1. V_O + NH complex near the a-SiO2/a-InGaZnO4 interface, 2.2 Å into the amorphous InGaZnO4 from interface 1: HSE06 (remark: one site in one model; shallow levels aren't counted; the passivant doesn't stay bonded at the defect; a nearby site is lower; a lower state of another sort isn't counted; includes a wider rearrangement of the stack; a more oxidized form may be more stable) q(EF = E_VBM), a-InGaZnO4 6 e, stable charge q with the Fermi energy at the amorphous InGaZnO4 conduction-band edge 0.00 e